Simulation summary

## Na2Co3Sb2O7 (P3)
r²SCAN+U results
maximum local magnetic moment: 2.46 μ_B
saturation magnetisation μ_0M_s: 0.00 T
energy advantage of parallel spin alignment over the best alternative arrangement: -36 meV per magnetic atom